First-principles data

Crystal, System, Functional, Remark, Result
TiN(100) (clean surface), "reaction [C6H4N3]* + MoO2Cl2 → Cl* + [C6H4N3]MoO2Cl* at a full inhibitor layer of benzotriazole (bound by benzotriazole → C6H4N3* + ½ H2; 5.0 per nm²), less one molecule per cell,, A = 1.78 nm² per cell", r²SCAN+rVV10, an unconfirmed saddle, Bader charge of the reacting Ti atom at the transition state 1.97 e; Bader charge of the reacting N atom at the transition state -0.27 e; Bader charge of the reacting Mo atom at the transition state 1.94 e; Bader charge of the reacting Cl atom at the transition state -0.61 e
"hydroxylated anatase TiO2(001), with 4.7 terminal OH per nm²", "reaction OH* + EtSH → SEt* + H2O (surface group's replacement), 1.28 nm² cell", r²SCAN+rVV10, -, Bader charge of the reacting Ti atom at the transition state 2.26 e; Bader charge of the reacting O atom at the transition state -1.22 e; Bader charge of the reacting S atom at the transition state -0.41 e; Bader charge of the reacting H atom at the transition state 0.41 e